Computed values

According to WC, tetragonal intermetallic Sc2Pd4ZnGa [#123] has a density of states N(E) averaged over approximately E_F ± 0.2 eV of 0.546 states/eV per atom.

At the DFT (PBEsol) level, tetragonal CdRu3SiGe [#139] shows a volumetric mass density of 10.23 g/cm3, an average nearest-neighbour interatomic distance of 2.547 angstrom, a unit-cell parameter a of 4.194 angstrom, a lattice parameter c of 19.05 angstrom and an average distance from the Cd site to its 14 nearest neighbors of 2.937 angstrom.

According to DFT (PBEsol), orthorhombic Bi2WO6 (bismuth tungsten oxide) [#41] (-0.75% uniaxial strain along [010]) has a lowest ω_opt(Γ) (< 0 if imaginary) of -40.76 cm⁻¹, a mean high-frequency relative permittivity of 6.370 and a static refractive index n(0) averaged over directions of 2.524.

According to PET-OMAD-S (machine-learned potential), cubic Hf4GeC3 [#221] has a V/N of 14.1 Å3/atom.

At the DFT-LDA level, rhombohedral intermetallic Cs2K2ZnBi2 [#166] shows an elastic stiffness coefficient c13 of 5.73 GPa, an elastic stiffness coefficient c33 of 34.83 GPa, an elastic stiffness coefficient c44 of 3.70 GPa, a Hill-averaged Poisson ratio of 0.309, an isotropic aggregate V_P of 2.288 km/s and a v_t (polycrystal) of 1.202 km/s.

According to TASK, IrPTe [P213] has a calculated band gap E_g of 1.35 eV.

According to HSE06 hybrid DFT, trigonal VZr2Se3Te3 [#156] has a calculated band gap E_g of 0.00 eV.

At the DFT (PBEsol) level, tetragonal TaZnGe2 (tantalum zinc germanide) [#123] shows a density of states N(E) averaged over approximately E_F ± 0.2 eV of 0.433 states/eV per atom, an average Fermi velocity of 7.701 10⁵ m/s, a direction-averaged Drude plasma frequency of 7.227 eV, a ħω_p,ab of 7.442 eV, a free-carrier plasma energy in the c direction of 6.776 eV and a (ρλ)_avg over directions of 8.604 10⁻¹⁶ Ω m².

At the EV93 level, tetragonal Ba3TiSe5 (barium titanium selenide) [#140] (remark: doubtful) shows an average electron effective mass of 2.46 m_0.

According to DFT (PBEsol), triclinic AgZn3InTe5 (silver zinc indium telluride) [#1] has a hole effective mass m_h* harmonically averaged over directions of 0.173 m_0.

At the DFT (PBEsol) level, LaAg3Zn2 [P6/mmm] shows a lowest ω_opt(Γ) (< 0 if imaginary) of 40.21 cm⁻¹, an e-ph resistivity at 300 K (I ∥ ab) of 38.76 μΩ-cm, a phonon-limited electrical resistivity ρ_c at 300 K of 17.51 μΩ-cm, a dimensionless electron–phonon coupling λ_el-ph of 0.461 and an electron mean free path (EMFP) at 300 K of 4.860 nm.

According to HLE16, hexagonal AlNaAsH [#186] has a calculated lowest direct band-gap energy E_dir of 2.821 eV.

At the WC level, LiNiH3 [Pm-3m] shows a calculated band gap E_g of 0.00 eV.

At the SevenNet-0 (machine-learned potential) level, rhombohedral ordered Ga0.25Al0.75P0.5As0.5 [#160] shows a lowest ω_opt(Γ) (< 0 if imaginary) of 62.28 cm⁻¹.

At the MACE-MPA-0 (machine-learned potential) level, rhombohedral intermetallic TaW4 [#166] shows a V/N of 16.4 Å3/atom.

At the DFT (PBEsol) level, TiNb2MoN4 [Pmm2] (remark: without LO-TO splitting) shows a highest-frequency Γ mode without LO–TO splitting of 673 cm⁻¹.